Computed values

| compound | symmetry | theory | remark | E_form [eV atom⁻¹] | lab value |
|---|---|---|---|---|---|
| Rh6CaBaGe4 | P6/mmm | SCAN | doubtful: it includes the strain energy of another functional's geometry | -0.79 | - |
| MgCd2Te3 | Cc | PET-MAD-S 1.6 (machine-learned potential) | - | -0.75 | - |
| ZrHf2C3 | I4/mmm | DFT (PBEsol) | - | -0.98 | - |
| Bi3InSb2Te9 | Cm | HSE06+D3(BJ) | doubtful: it includes the strain energy of another functional's geometry | -0.21 | - |
| AlAsSiS | P3m1 | rVV10 | - | -0.54 | - |
| GaAl3Hg2Se4Te4 | C2 | HSE06 hybrid DFT | - | -0.62 | - |
| Zr5Te6 | P-3m1 | r²SCAN-L | doubtful: it includes the strain energy of another functional's geometry | -0.98 | - |
| Mg3VRh4 | P4/mmm | SCAN+rVV10 | doubtful: it includes the strain energy of another functional's geometry | -0.56 | - |
| Ru3OsTa12 | I4/mmm | DFT (PBEsol) | - | -0.25 | - |
| Sn4PtIr | P4/mmm | SCAN+rVV10 | doubtful: it includes the strain energy of another functional's geometry | -0.47 | - |
| Mg2SeTe | R-3m | r2SCAN meta-GGA | - | -1.19 | - |
| BiAu3Na2RbSb | R3m | r2SCAN meta-GGA | - | -0.45 | - |
| Ba2SH2 | P-3m1 | PET-OMAD-S (machine-learned potential) | - | -1.14 | - |
| RhNaS2 | P-3m1 | rev-vdW-DF2 | doubtful: it includes the strain energy of another functional's geometry | -0.87 | - |
| SnSeTe | Pnma | DFT (PBEsol) | - | -0.21 | - |
| PtS | P42/m | SCAN | doubtful: it includes the strain energy of another functional's geometry | -0.54 | PtS (P42/mmc): formation enthalpy -82.5 kJ/mol (298 K) |